DFT results

## L12 Ni3Co
TPSS results
atomic volume: 10.5 A^3/atom

## PbTi2O5 (space group C2), on the lattice of BaTi2O5
DFT-LDA results
computed direct band gap: 2.655 eV

## Ag3AuTeSe (space group R3), (0001) plane strained biaxially by -0.8%
DFT (PBEsol) results
atomic volume: 22.6 A^3/atom

## ZnBr3 (space group C2), same cell size and shape as CdBr3
HSE06 hybrid DFT results
remark: doubtful: it relaxed to a cell whose proportions differ from the given one's by over 8%; without LO-TO splitting
highest-frequency Γ mode without LO–TO splitting: 217 cm^-1

## TaRu4Al3 (space group Pmmm)
r2SCAN meta-GGA results
mean density of states in a window of roughly ±0.2 eV centred on EF: 0.517 states/eV per atom

## Sn3Sb2Se6 (space group P-31m)
DFT (PBEsol) results
B0: 42 GPa

## InGa2AsSb2 (space group P3m1), -4.5% (10-10) biaxial strain, out-of-plane dimension fixed
MACE-MPA-0 (machine-learned potential) results
remark: without LO-TO splitting
highest-frequency Γ mode without LO–TO splitting: 235 cm^-1

## TaIrCo (space group P63/mmc)
DFT (PBEsol) results
B0: 303 GPa

## InPS3Se (space group P1), uniaxial strain ∥ [001]: +3%
r2SCAN meta-GGA results
energy difference ΔE with respect to the unstrained lattice: 2.419 meV per atom
σ_uniaxial (tensile > 0): 0.993 GPa

## NaAgFeBr4 (space group P2/m)
LAK results
mean density of states in a window of roughly ±0.4 eV centred on EF: 0.363 states/eV per atom
degree of spin polarisation around EF: -100 %
maximum atom-resolved spin moment: 3.622 μB

## LaCoP (space group I41md), (001) plane strained biaxially by +0.8%
r2SCAN meta-GGA results
atomic volume: 19.0 A^3/atom

## Cu3GeN (space group Pm-3m)
PET-MAD-S 1.6 (machine-learned potential) results
lowest q = 0 optical phonon frequency ν_opt (minus sign if imaginary): -70.37 cm^-1